First-principles data

hybrid DFT (HSE06) predicts that ordered TaVSi2As0.5P1.5 (#107) has a formation energy of -0.62 eV/atom.
r2SCAN+rVV10 gives In_Mn in MnScF5 (#15) (1 in 4) a theoretical widest gap near the Fermi level of 1.964 eV and a theoretical gap between filled and empty levels of 1.042 eV.
DFT (PBEsol) gives the (11-20) surface of LaOH (R-3m) (4.0 Å film) an electron affinity of 1.28 eV.
DFT (r2SCAN) gives a (1 1 0)-oriented surface of CoCr2Ge (#216) (6.0 Å film) (remark: doubtful) a surface energy of 1.28 J/m2.
DFT (PBEsol) predicts that a (101) film of Th2Ge (about 12 Å thick, with Sn for the outermost Ge) has a mean distance to the nearest neighbour of 3.068 Å, a height between the outermost atoms of 10.08 Å and a distance from a replaced site to the nearest atom of the rest of the film of 3.191 Å.
DFT (PBEsol) predicts that In3Te2 (#166) has a density of states within about 0.2 eV of the Fermi level of 0.339 states/eV per atom, a shear modulus (Hill average) of 19.34 GPa, a Young's modulus (Hill average) of 49.39 GPa, an elastic constant C11 of 61.01 GPa, an elastic constant C12 of 23.18 GPa and an elastic constant C13 of 27.00 GPa.
hybrid DFT (HSE06) gives Ga3NbZr4 (#140) a density of states within about 0.4 eV of the Fermi level of 0.758 states/eV per atom.
vdW-DF2 gives the (100) surface of Pd5Se4 (P21/c) (12.9 Å film) (remark: doubtful: it includes the strain energy of another functional's geometry) a surface energy of 0.71 J/m2.